First-principles data

| Compound | System | Functional | Remark | Result |
|---|---|---|---|---|
| OH-terminated amorphous SiO2 (4.1 OH nm⁻²) | reaction O-H* + SiMe4 → O-SiMe3* + CH4 (first ligand exchange), computational cell spanning 1.45 nm^2 | transition-state theory on rev-vdW-DF2//r2SCAN+rVV10 | r2SCAN+rVV10 missed its lab check on barriers; one patch of a glass that a learned potential made; the reference surface relaxed to a lower form | log10 reaction rate (s⁻¹ per free site, from the gas, 1 Torr, 100 °C) -9.7; log10 reaction rate (s⁻¹ per free site, from the gas, 1 Torr, 200 °C) -7.3; log10 reaction rate (s⁻¹ per free site, from the gas, 1 Torr, 300 °C) -5.6; log10 reaction rate (s⁻¹ per free site, from the gas, 1 Torr, 400 °C) -4.5; decadic logarithm of the unimolecular rate constant (s⁻¹) for reaction of the adsorbed complex at 100 °C -5.1; decadic logarithm of the unimolecular rate constant (s⁻¹) for reaction of the adsorbed complex at 200 °C -1.2 |
| N2O(ads) → N2(ads) + O(ads) on Ir(111) at a CO precoverage of 7.8 nm⁻² | periodic surface cell of 1.03 square nanometres | RPBE//rev-vdW-DF2 | - | reverse Ea relative to isolated adsorbed products 2.10 eV; ETS − E(gas-phase reactant) 1.16 eV; difference in gas-referenced transition-state energy between the covered and clean surfaces (covered − clean) 0.86 eV |